Computed values

Q: What does transition-state theory on rev-vdW-DF2//r2SCAN+rVV10 give for the etch step Cl2(g) → Cl (on the site's neighbour Si) + Cl (on the site's own Si), with the surface's Si-Si (the named bond) parted (the first reaction of Cl2 near the Si-Si dimer bond of (*O)(*Si)(*SiCl)SiCl; O inserted in one of its back bonds) on (2×1) Si(100) with one chlorine atom chemisorbed on each atom of the surface dimers (A_cell = 1.18 nm²) (remark: r2SCAN+rVV10 missed its lab check on barriers; another bond may react more easily)?
A: The log10(r/s⁻¹) for barrier crossing per vacant site from the gas at 1 Torr and 25 °C is -2.5, the log10(r/s⁻¹) for barrier crossing per vacant site from the gas at 1 Torr and 250 °C is -0.3, the log10(r/s⁻¹) for barrier crossing per vacant site from the gas at 1 Torr and 600 °C is 0.9, the decadic logarithm of the barrier-crossing rate constant in s⁻¹ from the adsorbed state at 25 °C is 4.2 and the decadic logarithm of the barrier-crossing rate constant in s⁻¹ from the adsorbed state at 250 °C is 7.4.

Q: What does transition-state theory on HSE06-D3(BJ)//r2SCAN+rVV10 give for the etch step (*Ge)(*GeH)(*Si)Si(OH) + H2O(g) → (*GeH)(*Si)Si(OH)2 + *GeH (H2O breaking the Si-Ge back bond) on slab of Si0.5Ge0.5(100) with OH and H bonded to the Si and Ge atoms of each dimer, respectively, on alternating sides of the row (initial d(Si–O) = 1.66 Å, d(Si–Si) = 2.36 Å, d(Si–Ge) = 2.39 and 2.47 Å at the reacting Si, 2.39 Å bond cleaved, 1.22 nm² supercell) (remark: r2SCAN+rVV10 missed its lab check on barriers; one random arrangement of the alloy)?
A: The log10(r/s⁻¹) for barrier crossing per vacant site from the gas at 1 Torr and 25 °C is -15.4, the log10(r/s⁻¹) for barrier crossing per vacant site from the gas at 1 Torr and 250 °C is -8.3, the log10(r/s⁻¹) for barrier crossing per vacant site from the gas at 1 Torr and 600 °C is -4.4, the decadic logarithm of the barrier-crossing rate constant in s⁻¹ from the adsorbed state at 25 °C is -14.5, the decadic logarithm of the barrier-crossing rate constant in s⁻¹ from the adsorbed state at 250 °C is -3.2 and the decadic logarithm of the barrier-crossing rate constant in s⁻¹ from the adsorbed state at 600 °C is 2.8.

Q: What does transition-state theory on RPBE//r2SCAN+rVV10 give for the reaction O-H* + SiH2I2 → O-SiH2I* + HI (first ligand exchange) on amorphous SiO2 with 4.1 OH per nm² (1.45 nm² cell) (remark: r2SCAN+rVV10 missed its lab check on barriers; one patch of a glass that a learned potential made)?
A: The log10(rate/s⁻¹) per free site from the gas at 1 Torr, 100 °C is -14.2, the log10(rate/s⁻¹) per free site from the gas at 1 Torr, 200 °C is -11.3, the log10(rate/s⁻¹) per free site from the gas at 1 Torr, 300 °C is -9.3 and the log10(rate/s⁻¹) per free site from the gas at 1 Torr, 400 °C is -8.0.

Q: What does transition-state theory on rev-vdW-DF2//r2SCAN+rVV10 give for the reaction GeH2(g) + Cl* → GeH2Cl* (insertion in a surface bond) at a surface Ge atom on Cl-terminated Ge(111) (in-plane supercell area 1.25 nm²) (remark: not checked against measurements; other bonds change too; the saddle may be that of another motion)?
A: The log10(rate/s⁻¹) per free site from the gas at 1 Torr, 300 °C is 4.7, the log10(rate/s⁻¹) per free site from the gas at 1 Torr, 400 °C is 4.2, the log10(rate/s⁻¹) per free site from the gas at 1 Torr, 500 °C is 3.8, the log k (base 10, s⁻¹) referenced to the adsorbed state, T = 300 °C is 8.9, the log k (base 10, s⁻¹) referenced to the adsorbed state, T = 400 °C is 9.5 and the log k (base 10, s⁻¹) referenced to the adsorbed state, T = 500 °C is 9.9.